- a single Fe adatom on bare TiN(111), ending in Ti: transition-state theory on r2SCAN+rVV10 with rev-vdW-DF2's prefactor (remark: this method missed its lab check on barriers; functionals disagree on its spin; the slab's magnetism may be an artefact; only a scale, as the barrier is under 3 kT) single-path hopping rate in the most favourable direction at 250 °C 1.3e+11 s⁻¹, single-path hopping rate in the most favourable direction at 400 °C 2.4e+11 s⁻¹